At the r²SCAN molecular dynamics level, one impact of a neutral 25 eV H atom on reconstructed F-terminated a-Al₂O₃ surface (normal incidence, aimed 0.1 Å from the highest Al atom, on a line passing 0.84 Å from an F 1.3 Å above the top and 0.10 Å from an Al at the top, slab at 0 K) (remark: not checked against measurements; one trajectory, not a mean; a learned potential made the glass) shows a number of the slab's bonds left broken of 0.00.
At the r²SCAN molecular dynamics level, one impact of a neutral 25 eV Ne atom on a-Si₃N₄ with F and NH after structural rearrangement (normal incidence, aim point 0.1 Å from the highest-lying Si, line–atom distances 0.69 Å (F, 0.6 Å above top) and 0.10 Å (Si, 0.8 Å below top), 0 K slab) (remark: not checked against measurements; one trajectory, not a mean; a learned potential made the glass) shows a number of the slab's bonds left broken (between the atoms that remain, after relaxing) of 2 and a number of new bonds in the slab (between the atoms that remain, after relaxing) of 1.
At the r²SCAN molecular dynamics level, one impact of a neutral 35 eV Ar atom on bare Mo(110) surface (at normal incidence, aiming point 0.1 Å from the highest Mo atom, line of incidence 0.10 Å from surface Mo and 1.47 Å from Mo at a depth of 2.1 Å, substrate at 0 K) (remark: not checked against measurements; a longer run might end differently; one trajectory, not a mean) shows a number of the slab's bonds left broken of 0.00.
At the r²SCAN molecular dynamics level, one impact of a neutral 25 eV Ar atom on initially bare monoclinic HfO2(-111), after adding 10.7 HF per nm² (normal incidence, impact line 1.26 Å from a H atom 0.3 Å below the top and 1.79 Å from a F atom 0.2 Å below the top, slab at 0 K) (remark: not checked against measurements; a longer run might end differently; one trajectory, not a mean) shows a number of the slab's bonds left broken (between the atoms that remain, after relaxing) of 0.00.
According to r²SCAN molecular dynamics, one impact of a neutral 50 eV Ar atom on α-cristobalite SiO₂(101) surface with 4.9 F atoms per nm² (normal incidence, aim point 0.1 Å from the highest-lying Si, line–atom distances 0.72 Å (F, 1.3 Å above top) and 0.10 Å (Si, 0.1 Å below top), 0 K slab) (remark: not checked against measurements; one trajectory, not a mean) has a number of the slab's bonds left broken (between the atoms that remain, after relaxing) of 1 and a number of new bonds in the slab (between the atoms that remain, after relaxing) of 2.